Computed values

Task: estimate the r2SCAN+SOC result for a neutral Ag vacancy in Ta2AgAl3 (P63/mmc) (36-atom cell, from the pure elements) (remark: doubtful: it includes the strain energy of another functional's geometry).
Answer: formation enthalpy 0.76 eV

Task: estimate the LAK result for the neutral C vacancy (V_C) in tetragonal Si5CGe4 (I-4, #82) (pure-element reservoirs, 40-atom supercell) (remark: doubtful: it includes the strain energy of another functional's geometry).
Answer: formation enthalpy 3.09 eV

Q: What does WC give for neutral Nb on the vanadium site (Nb_V) in trigonal HfNb2VN4 (P3m1, #156) (pure-element reservoirs, 32-atom supercell) (remark: doubtful: it includes the strain energy of another functional's geometry)?
A: The formation enthalpy is -0.58 eV.

Q: What does PET-MAD-S 1.6 (machine-learned potential) give for a neutral interstitial C atom (C_i) in tetragonal Hf2SnSb3 (P-4m2, #115) (pure-element reservoirs, 24-atom supercell)?
A: The formation enthalpy is 1.31 eV.

Q: What does WC give for neutral C on the Mo site (C_Mo) in trigonal Ta2MoSi2C5 (P3m1, #156) (pure-element reservoirs, 40-atom supercell) (remark: doubtful: it includes the strain energy of another functional's geometry)?
A: The formation enthalpy is 2.19 eV.

Q: What does HSE06+D3(BJ) give for a neutral interstitial H atom (H_i) in monoclinic mercury(II) oxide (HgO) (C2/c, #15) (in the mercury-rich limit, using a cell of 36 atoms) (remark: doubtful: it includes the strain energy of another functional's geometry)?
A: The formation enthalpy is 0.26 eV.

Q: What does r2SCAN+SOC give for the neutral Ta vacancy (V_Ta) (next to 6 P) in orthorhombic TaNb2AsP2 (Imm2, #44) (pure-element reservoirs, 48-atom supercell) (remark: doubtful: it includes the strain energy of another functional's geometry)?
A: The formation enthalpy is 4.63 eV.

Q: What does LDA give for a neutral native Rb interstitial (Rb_i) in trigonal Rb3NaRu2O8 (P-3m1, #164) (pure-element reservoirs, 28-atom supercell) (remark: doubtful: it includes the strain energy of another functional's geometry)?
A: The formation enthalpy is 0.82 eV.

Task: estimate the MACE-MPA-0 (machine-learned potential) result for neutral W on the Pd site (W_Pd) (site 1 of 5) in tetragonal WPd12Sn3 (P4/mmm, #123) (pure-element reservoirs, 32-atom supercell).
Answer: formation enthalpy 0.61 eV

Q: What does MS1 give for a neutral Pd vacancy (11-fold site) in BaPd6Si4 (P-6m2) (33-atom cell, from the pure elements) (remark: doubtful: it includes the strain energy of another functional's geometry)?
A: The formation enthalpy is 2.23 eV.

Q: What does PBEsol give for neutral Al on the Zn site (Al_Zn) (12-fold site) in monoclinic Au2Zn2Al (P2/c, #13) (pure-element reservoirs, 30-atom supercell)?
A: The formation enthalpy is -0.44 eV.

Task: estimate the PBEsol result for a neutral interstitial Cu atom (Cu_i) in monoclinic Ba2SrB2O6 (C2/m, #12) (pure-element reservoirs, 33-atom supercell) (remark: doubtful).
Answer: formation enthalpy 4.45 eV